Simulation summary

## initially bare TiN(100) slab with O in place of N at 8.4 per nm², recoil ejection of TiO3 from the surface, kick along the outward normal to the group TiO3 as a whole with ligands that it shared with its neighbours, which has 2 Ti-N and 12 O-Ti bonds to the surface and whose Ti lies 0.36 Å below the highest atom, 0.71 nm² cell at 0 K
r²SCAN molecular dynamics results
remark: not checked against measurements; the threshold for a recoil of one of its atoms alone could be quite different
Eth for ejection of Ti as TiO2: 22.8 eV

## a-HfO2 with F (reconstructed), recoil ejection of F from the surface, kick along the outward normal to the F atom, which has 2 F-Hf bonds to the surface and lies 1.66 Å below the highest atom, 1.19 nm² cell at 0 K
r²SCAN molecular dynamics results
remark: not checked against measurements; the fragment may still share charge with the slab where its flight was stopped; a learned potential made the glass
critical recoil energy: 9.86 eV
threshold recoil energy divided by the unrelaxed removal energy: 1.31

## initially bare Mo(110), then modified (added Cl: 7.2 per nm²), recoil ejection of Cl from the surface, kick along the outward normal to the Cl atom, which has 3 Cl-Mo bonds to the surface and is outermost, 0.84 nm² cell at 0 K
r²SCAN molecular dynamics results
remark: this method missed its lab check on differences between elements' cohesive energies; the fragment may still share charge with the slab where its flight was stopped
critical recoil energy: 4.35 eV
threshold recoil energy divided by the unrelaxed removal energy: 1.04

## surface obtained by adding 2.8 N atoms per nm² to bare Cu(110), recoil ejection of N from the surface, kick along the outward normal to the N atom, which has 4 N-Cu bonds to the surface and lies 0.02 Å below the highest atom, 0.72 nm² cell at 0 K
r²SCAN molecular dynamics results
remark: this method missed its lab check on differences between elements' cohesive energies
critical recoil energy: 5.11 eV
threshold recoil energy divided by the unrelaxed removal energy: 1.09

## fluorinated α-Al2O3(0001), with 5.1 terminal F and 5.1 bridging F per nm², recoil ejection of F from the surface, kick along the outward normal to the F atom, which has 3 F-Al bonds to the surface and lies 2.33 Å below the highest atom, 1.37 nm² cell at 0 K
r²SCAN molecular dynamics results
remark: not checked against measurements
critical recoil energy: 14.5 eV
threshold recoil energy divided by the unrelaxed removal energy: 1.83